DFT results

Pt$_{2}$GeBi [Pbcm] / HSE12 / DOS near E$_{F}$ (about ±0.4 eV) 0.345 states/eV per atom
CrMnCoSi [F-43m], (110) surface, 7.9 Å film / PBEsol (remark: doubtful) / magnetization M 0.40 μB/atom
Cr$_{2}$CoGe [F$\bar{4}$3m] / PBEsol+DMFT / highest long-lived on-site d-electron moment in the paramagnetic (PM) phase 1.054 μB / largest equal-time local magnetic moment of any d shell 2.166 μB / quasiparticle mass enhancement factor m*/m$_{b}$ 1.871
Sr$_{2}$Ga$_{3}$ [C2/c], substitutional Al on the Ga site (site 3 of 3), 1 of 18 replaced / HSE06 / DOS near E$_{F}$ (about ±0.4 eV) 0.460 states/eV per atom
AgSnSb [F-43m] / SevenNet-0 (machine-learned potential) / E$_{f}$ 0.04 eV atom⁻¹
NaSO$_{2}$Br [P2$_{1}$/m], (010) slab, 8.2-Å-thick slab / HSE06 / CBM depth below vacuum 4.79 eV
GaAlPAs [P3m1], (11-20) surface, 3.9 Å film / MS2 / CBM depth below vacuum 3.68 eV
Ni$_{2}$PtF$_{8}$ [C2/m], (001) slab, 8.3-Å-thick slab / HSE06 (remark: not the ground state) / highest spin moment of any atom 1.785 μB
Nb$_{5}$Mo$_{3}$ [P4/mmm], neutral vacancy on the Mo sublattice (site 2 of 2), Nb-rich case, periodic cell with 32 atoms / SevenNet-0 (machine-learned potential) / energy of formation 2.06 eV
TiNb$_{6}$Ga [Amm2], substitutional Ta on the Ti site, 1 of 4 replaced / HSE06 / DOS near E$_{F}$ (about ±0.4 eV) 0.808 states/eV per atom
barium manganite [R3m] / r2SCAN / calculated widest DOS gap near the Fermi level E$_{F}$ 2.280 eV / calculated HOMO-LUMO energy gap ΔE$_{HL}$ 2.280 eV
Sr2CN2ClBr [Cm], Ga substituting for C, 12.5% Ga / B3PW91 / calculated widest DOS gap near the Fermi level E$_{F}$ 3.063 eV / calculated HOMO-LUMO energy gap ΔE$_{HL}$ 2.067 eV / net magnetic moment of the simulation cell (spin only) 1 μB / highest spin moment of any atom 0.537 μB
NbRuPt$_{2}$ [P4/mmm], neutral Nb-on-Ru antisite defect, supercell size: 32 atoms / r2SCAN+SOC / DOS near E$_{F}$ (about ±0.4 eV) 0.597 states/eV per atom
SnSi$_{7}$ [I$\bar{4}$2m], substitutional Sb on the Sn site, 1 of 4 replaced / PBEsol / substitutional energy 0.44 eV
Pu$_{2}$Ni$_{2}$Sn [P4/mbm], (100) slab, 7.0-Å-thick slab / HISS (remark: not the ground state; doubtful: it includes the strain energy of another functional's geometry) / γ$_{surf}$ 1.05 J/m²
HfWO$_{4}$ [P4/nmm], (100) slab, 3.5-Å-thick slab / PBEsol (remark: doubtful: the cells may differ in a second way, such as a distortion that only some of them made, so their differences needn't come from the stated change) / CBM depth below vacuum 3.58 eV
Ti2V2CN3 [R-3m], (11-20) surface, 7.4 Å film / HSE06 / DOS near E$_{F}$ (about ±0.2 eV) 0.276 states/eV per atom
Fr5RbH2Cl4 [P3m1], far pair / r2SCANh (remark: doubtful: it includes the strain energy of another functional's geometry) / defect–defect interaction energy (negative if attractive) 0.029 eV
Zr$_{6}$CO$_{2}$, (10$\bar{1}$0) surface slab, ~15 Å thick, indexed on the ordered crystal's axes, outermost O replaced by N / HSEsol / DOS near E$_{F}$ (about ±0.2 eV) 0.522 states/eV per atom
Ba$_{4}$Ag$_{2}$N [P2$_{1}$/m], (010) slab, 11.5-Å-thick slab / r2SCAN (remark: doubtful: the cells may differ in a second way, such as a distortion that only some of them made, so their differences needn't come from the stated change) / DOS near E$_{F}$ (about ±0.2 eV) 0.840 states/eV per atom
Hf4SbAsP2 [P-6m2], (11-20) surface, 3.7 Å film / r2SCAN / work function φ 4.60 eV
Ba$_{2}$Pt$_{6}$SnGe [C2/m] / HISS / DOS near E$_{F}$ (about ±0.4 eV) 0.269 states/eV per atom
In$_{6}$NPSb$_{4}$ [Pmm2], neutral vacancy on the In sublattice (next to 2 P and 2 Sb), supercell size: 24 atoms / PBEsol / DOS near E$_{F}$ (about ±0.4 eV) 0.403 states/eV per atom
CrTi$_{2}$ZrN$_{4}$ [I4/mmm] / r2SCAN / DOS near E$_{F}$ (about ±0.4 eV) 0.418 states/eV per atom / spin polarization ratio near the Fermi energy 20.00 % / highest spin moment of any atom 2.900 μB
CsKZn$_{2}$As$_{2}$ [P$\bar{3}$m1], neutral interstitial Cu, pure-element reservoirs, 24-atom supercell / PET-OMAD-S+D3(BJ) (machine-learned potential) / energy of formation 1.64 eV
PtSbSe [P3m1] / PET-OMat-S (machine-learned potential) / lowest Γ-point phonon frequency excluding acoustic modes (imaginary reported as negative) 100.5 cm⁻¹
Sc5Pd4Zn [P4/mmm], neutral Zn vacancy, 40-atom cell / PBEsol / DOS near E$_{F}$ (about ±0.4 eV) 0.768 states/eV per atom
InSiTe$_{3}$ [C2/m] / rVV10 / bulk modulus K 26 GPa
Ti$_{7}$Al [Fm$\bar{3}$m], neutral vacancy on the Ti sublattice (next to 12 Ti), supercell size: 32 atoms / r2SCAN / DOS near E$_{F}$ (about ±0.4 eV) 1.330 states/eV per atom
La$_{2}$Ni$_{3}$AlGe$_{4}$ [P$\bar{4}$m2] / HSE06 / bulk modulus K 113 GPa
HfSeHBr [R3m] / MACE-MPA-0+D3(BJ) (machine-learned potential) / bulk modulus K 52 GPa
CaAu2In [P63/mmc], Zn substituting for In, 1 in 8 / BEEF-vdW / substitutional energy 0.12 eV